When Si_Al (site 2 of 3) in Al3GaO6 (space group P1, triclinic) (1 in 9) is calculated with rSCAN (remark: doubtful: it includes the strain energy of another functional's geometry), the substitution energy is 4.31 eV.
We ran MACE-MPA-0 (machine-learned potential) on Si substituting for As in HZn2AsO5 (space group P-1) (1 in 4) and found that its substitution energy is -3.39 eV.
We ran rev-vdW-DF2 on Si_C (site 5 of 5) in ZrHfAl4C5 (space group Cm, monoclinic) (1 in 15) (remark: doubtful: it includes the strain energy of another functional's geometry) and found that its substitution energy is 1.69 eV.
When Ba substituting for Sr in SrSi2 (space group P4132) (1 in 16) is calculated with PBEsol, the substitution energy is 0.02 eV.
When Sn_Ga in AlGaIn2O6 (space group R3, rhombohedral) (1 in 4) is calculated with PBE, the substitution energy is 1.76 eV.
When Sb_Se (site 1 of 3) in MoTiSSe3 (space group P3m1, trigonal) (1 in 12) is calculated with PBE+D3(BJ), the substitution energy is 1.44 eV.
When Sr_K (site 4 of 4) in K6Cl5Br (space group P2/m, monoclinic) (1 in 12) is calculated with PBEsol (remark: doubtful: it includes the strain energy of another functional's geometry), the substitution energy is 0.81 eV.
When Ti_Hf (site 1 of 3) in Hf3SSe5 (space group P3m1, trigonal) (1 in 12) is calculated with PBE (remark: doubtful: it includes the strain energy of another functional's geometry), the substitution energy is 1.02 eV.
When Cl substituting for Br in a sheet of Y2C2IBr (1 in 4) is calculated with MACE-MPA-0 (machine-learned potential), the substitution energy is -0.42 eV.
When Hg_Al (next to 8 Al and 4 Ga) in Al3Ga (space group Cmmm, orthorhombic) (1 in 24) is calculated with PBE (remark: doubtful: it includes the strain energy of another functional's geometry), the substitution energy is 0.55 eV.
We ran optB86b-vdW on Pt_Ni in B20 nickel monosilicide (1 in 16) (remark: doubtful: it includes the strain energy of another functional's geometry) and found that its substitution energy is 0.38 eV.
When P_Sb (site 3 of 6) in AlInSb2 (space group P3m1, trigonal) (1 in 18) is calculated with PET-MAD-S 1.6+D3(BJ) (machine-learned potential), the substitution energy is -0.25 eV.